DFT results

* Ta$_{10}$W [C2/m], (0 0 1) surface, 6.2 Å thick film: r²SCAN mean NN distance 2.691 Å, separation of the film's two opposite outermost atomic planes 4.990 Å, minimum interatomic distance 2.509 Å
* Pt$_3$Au$_2$, (0001) surface slab, roughly 12 Å in thickness, a {111} face of the cubic parent, outermost platinum substituted with copper: GGA-PBEsol mean NN distance 2.667 Å
* SrSbAsO6 [P312], (11-20) surface, 5.1 Å film: HSE mean NN distance 1.850 Å, separation of the film's two opposite outermost atomic planes 4.457 Å, minimum interatomic distance 1.646 Å
* Co$_6$Ga$_5$Ge [Cmmm], (0 1 0) surface, 12.1 Å thick film: GGA-PBEsol mean NN distance 2.408 Å, separation of the film's two opposite outermost atomic planes 10.65 Å, minimum interatomic distance 2.320 Å